1. alpha-V2O5: r²SCAN+D4 max. AOFM for longitudinal acoustic waves 110.47 10⁻¹⁵ s³/kg, maximum Brillouin figure of merit n⁷p²/(ρv) 1540.4 10⁻⁹ m² s/kg, pressure coefficient of the mean refractive index 38.31 10⁻³ per GPa, largest stress-optical coefficient 24.1 per TPa
2. Cr3TcBe (R3m): r2SCAN net spin moment 0.00 μB per atom
3. Cs2HfO3 (Cmce): r2SCAN calculated density 5.53 g cm⁻³, signed distance to the hull of all other phases (positive above) 77 meV atom⁻¹, cohesive energy of the solid 5.33 eV per atom
4. Mg2PdAgGeSb (Pmm2): r²SCAN+rVV10 modulus of rigidity (G) 29 GPa, E 77 GPa
5. PbPtSe3 (R-3): r²SCAN+rVV10 calculated density 8.22 g cm⁻³, signed distance to the hull of all other phases (positive above) 173 meV atom⁻¹, cohesive energy of the solid 3.83 eV per atom
6. Sr2AgInAsPH2 (R3m): HSE06 calculated electronic band gap 0.45 eV
7. Rb3Ca2VMo2O12 (C2): a fit to the RPA's screening (on r²SCAN's bands) range-separation parameter of the model dielectric function 1.33 Å⁻¹
8. AlSi4As (P3m1): r²SCAN+rVV10 net spin moment 0.00 μB per atom
9. TaV2O6 (P1): HSE06 (remark: without scattering by spins) lattice thermal conductivity along the a axis at room temperature from the Boltzmann transport equation with HSE06 10.91 W/m-K, HSE06 phonon thermal conductivity in the b direction at room temperature from Boltzmann transport theory 9.15 W/m-K, c-axis κl at room temperature obtained by solving the BTE at the HSE06 level 11.02 W/m-K, isotropic average of κl at room temperature in the absence of isotopic disorder (HSE06 Boltzmann transport calculation) 10.21 W/m-K, phonon thermal conductivity in the direction of highest conductivity at room temperature from HSE06 Boltzmann transport calculations 11.37 W/m-K
10. Ra3Pd2S (Cmmm): r2SCAN calculated electronic band gap 0.00 eV
11. Rh3PbSn2 (P-62m): r2SCAN ΔHf -0.40 eV per atom
12. AlBO3 (P6322): G₀W₀@r²SCAN minimum vertical band gap from one-shot GW with spin-orbit coupling 7.40 eV, calculated offset of the smallest direct gap above the band gap in G0W0 with SOC 0.48 eV
13. ClO3F (R3m), (12-32) surface plane: r²SCAN+rVV10 surface energy 0.08 J/m^2
14. Ba5Sb3 (P63/mcm): r²SCAN+rVV10 ΔHf -1.26 eV per atom
15. RbK4Ba (P-3m1): revTPSS calculated density 1.40 g cm⁻³, total DOS at the Fermi energy 1.01 per eV per atom
16. FeScF5 (C2/c): r²SCAN+U ΔHf -3.49 eV per atom
17. ErHg2Cd (Fm-3m), (110) surface plane: LDA surface energy 1.02 J/m^2
18. InGaP2 (P3m1), bands: hse06, direction: fastest, kelvin: 300, field: 20, length: 50: ensemble Monte Carlo (on r²SCAN's valleys corrected by HSE06) peak drift velocity vp of electrons 2.07 10⁷ cm/s, electric field to reach 90% of the maximum electron drift velocity 11 kV/cm, electric field at peak electron drift velocity 16 kV/cm, electron velocity roll-off from the peak field Ep to 2E_p 28 %, electron drift velocity vd at E = 20 kV/cm 1.95 10⁷ cm/s, mean electron energy ⟨E⟩ (F = 20 kV/cm) 0.244 eV
19. Li7Si2B18 (Amm2): time-dependent r²SCAN TDDFT principal electron energy-loss peak position 20.1 eV
20. Ir2B (P63/mmc): Eliashberg theory (on r²SCAN's linear response, with PBEsol's spin-orbit correction) ξ_clean (r²SCAN, incl. spin-orbit coupling correction, if any) 120 nm, λep⟨(ħω)²⟩ in r²SCAN, including any correction for spin–orbit coupling 331 meV², ω_log (r2SCAN, with any SOC correction) 13.0 meV
21. LiSr2AlBi2H2 (P-4m2): HSE06 calculated minimum direct energy gap 1.12 eV, calculated density 5.78 g cm⁻³, signed distance to the hull of all other phases (positive above) 1 meV atom⁻¹
22. KGa3Al2SnP6 (R3m): Boltzmann equation in the hybrid HSE06 κC/(κP + κC) at room temperature (phonon BTE, HSE06) 0.93 %, maximum-to-minimum directional phonon thermal conductivity ratio at room temperature from HSE06 7.3, smallest principal value of the lattice thermal conductivity tensor at room temperature (HSE06) 1.97 W/m-K, HSE06 average phonon linewidth-to-frequency ratio at room temperature 0.8 %, mean phonon thermal conductivity at room temperature from Boltzmann transport with the HSE06 hybrid functional 10.23 W/m-K
23. CaCrP2O7 (Cc): PBEsol+U, of the electrons alone, at long wavelengths refractive index n 1.758, linear birefringence 0.032
24. TiS2 (I-42d): Meep, on r²SCAN with the gap of HSE06 efficiency of one zone of a flat lens at a wavelength of 532 nm 79 %